crystal	space group	case	functional	workfunction [eV]
monoclinic Bi2Ni(001) surface	C2/m	10.9 Å film	PBE	3.99